optB86b-vdW run on Cs3Au (C2/m) finished: density = 3.48 g/cm³, energy above competing phases = 36 meV/atom, states at Fermi level = 1.02 per eV per atom